DFT results

r2SCAN meta-GGA run on Ni2LiP2 [I4/mmm], cell and coordinates from the r²SCAN meta-GGA finished: ⟨v_F⟩ = 4.69 ×10⁵ m/s
LAK run on michenerite (PdBiTe), cell and coordinates from the r²SCAN meta-GGA (remark: without dispersion, so weakly bound layers or chains may lie too far apart) finished: ⟨v_F⟩ = 5.20 ×10⁵ m/s
HSE06 hybrid DFT run on LaPtAl [Pnma], r2SCAN structure, axes b < a < c finished: ⟨v_F⟩ = 5.17 ×10⁵ m/s
LAK run on fcc elemental rhodium, cell and coordinates from the r²SCAN meta-GGA finished: ⟨v_F⟩ = 6.99 ×10⁵ m/s
HSE06 hybrid DFT run on Pt2MoSi3 [Pmc21], r2SCAN-optimized geometry with lattice parameters a < c < b finished: ⟨v_F⟩ = 7.83 ×10⁵ m/s
HSE06 hybrid DFT run on RuLaSi [P4/nmm], cell and coordinates from the r²SCAN meta-GGA finished: ⟨v_F⟩ = 4.65 ×10⁵ m/s
r2SCAN with spin–orbit coupling run on Pd2YGe [Pnma], DFT structure at the r2SCAN level, a axis longest and c shortest finished: ⟨v_F⟩ = 3.57 ×10⁵ m/s
LAK run on Re2Mo3C [P4132], cell and coordinates from the r²SCAN meta-GGA finished: ⟨v_F⟩ = 2.08 ×10⁵ m/s
r2SCAN meta-GGA run on hexagonal dinickel phosphide, cell and coordinates from the r²SCAN meta-GGA finished: ⟨v_F⟩ = 3.59 ×10⁵ m/s
DFT (PBEsol) run on C54-titanium disilicide, r²SCAN geometry, a < b < c setting finished: ⟨v_F⟩ = 6.49 ×10⁵ m/s
HSE06 hybrid DFT run on RuNbB [Pmma], crystal structure from r²SCAN, cell edges b, c, a in order of increasing length finished: ⟨v_F⟩ = 4.11 ×10⁵ m/s
r2SCAN meta-GGA run on Ta2Se8I [I422], cell and coordinates from the r²SCAN meta-GGA (remark: without dispersion, so weakly bound layers or chains may lie too far apart) finished: ⟨v_F⟩ = 5.36 ×10⁵ m/s